We ran mBEEF on cubic ordered Hf0.5Zr0.5W2 (F-43m) and found that its average volume per atom is 17.8 Å3/atom.
We ran PET-OMat-S (machine-learned potential) on tetragonal Hf4CoAl (I422) and found that its average volume per atom is 19.0 Å3/atom.
When orthorhombic ordered Sn0.5Si0.5O2 (Pmmm) is calculated with SG4, the average volume per atom is 10.1 Å3/atom.
When HgZn4SSe4 (R3m) (+0.5% biaxial strain in the (10-10) plane) is calculated with MACE-MPA-0 (machine-learned potential), the average volume per atom is 24.4 Å3/atom.
When hexagonal Rb2Ag2SeTe (P-6m2) is calculated with r²SCAN, the average volume per atom is 32.1 Å3/atom.
When tetragonal PtAg2In (I-4m2) is calculated with r2SCAN+SOC, the average volume per atom is 17.4 Å3/atom.
We ran r²SCAN on tetragonal Au3Pd2 (I4/mmm) and found that its average volume per atom is 16.4 Å3/atom.
When CoAl3 (P63/mmc) is calculated with r²SCAN, the average volume per atom is 13.8 Å3/atom.
We ran r2SCAN+SOC on rhombohedral Zn2Pb3S3Se2 (R-3m) and found that its average volume per atom is 23.1 Å3/atom.
We ran r²SCAN on tetragonal NaAgCdGeO4 (I-4) and found that its average volume per atom is 14.6 Å3/atom.
When orthorhombic Y2AlN3 (Immm) ((010) biaxial strain, ε = +0.8%) is calculated with PET-OMat-S (machine-learned potential), the average volume per atom is 13.0 Å3/atom.
We ran PET-MAD-S 1.6 (machine-learned potential) on orthorhombic CuGaSSe (I2_12_12_1) and found that its average volume per atom is 20.2 Å3/atom.
When tetragonal ordered GaP0.8As0.2 (I-4) is calculated with r²SCAN, the average volume per atom is 20.7 Å3/atom.
When Rb2LiScF6 (Fm-3m) is calculated with r²SCAN, the average volume per atom is 14.3 Å3/atom.
We ran GGA-PBEsol on tetragonal ordered Zr0.25Ti0.75C (I4/mmm) and found that its average volume per atom is 10.7 Å3/atom.
We ran r²SCAN on MoCr7 (I4/mmm) and found that its average volume per atom is 11.9 Å3/atom.